| compound | symmetry | case | theory | volume [Å³ per atom] |
|---|---|---|---|---|
| barium magnesium zinc arsenide (Ba2MgZnAs4) | I-4m2 | - | r²SCAN | 26 |
| Hg2 S1 Te4 Zn3 | R3m | - | PET-MAD-S 1.6 (machine-learned potential) | 29 |
| strontium iron copper oxide (Sr2FeCuO4) | C2/m | at 1.5 GPa | HSE | 15 |
| As1 Ge1 Lu4 Se2 | P2/m | - | r²SCAN | 23 |